Calculated properties

AlN constrained to the flat-layered hexagonal structure and containing 18.8% Be on a cation basis plus compensating V_N on 6.25% of the N sublattice, stress-free, one quasi-random Al39Be9N45 cell; r2SCAN+rVV10 (remark: the same calculation in HSE06 missed its lab check); calculated bandgap (counting any defect levels): 1.87 eV